1. CaAl2Si2-type BaMg2As2, temperature: 600 K: r²SCAN+rVV10 lattice thermal conductivity 3.1 W m⁻¹ K⁻¹, isotopically pure κ_ph 3.2 W m⁻¹ K⁻¹, lattice thermal conductivity at a grain size of 100 nm 2.3 W m⁻¹ K⁻¹, phonon thermal diffusivity 2.1 mm²/s, C_V 1.52 MJ/(m³ K), heat-capacity-weighted phonon–phonon linewidth in per cent of frequency 2.3
2. orthorhombic RbAs (space group P212121): r²SCAN and r²SCAN+rVV10 n_a 3.045, refractive index for light polarized along the b axis 2.242, index of refraction for c-polarized light 2.233
3. tetragonal GaCrMoO6 (space group P42nm): r²SCAN+U vibrational Helmholtz free energy at 50 K 74 meV per atom, vibrational Helmholtz free energy at 100 K 73 meV per atom, vibrational Helmholtz free energy at 200 K 66 meV per atom, vibrational Helmholtz free energy at 298 K 53 meV per atom, vibrational Helmholtz free energy at 600 K -22 meV per atom, vibrational Helmholtz free energy at 1000 K -176 meV per atom
4. monoclinic SbP5 (space group Cm): r²SCAN+rVV10 and r²SCAN ν of the strongest IR band 295 cm-1, intensity of the strongest IR band 78.5 km/mol, sum of infrared (IR) band intensities 178 km/mol, maximum polar-mode LO frequency ω_LO 458 cm-1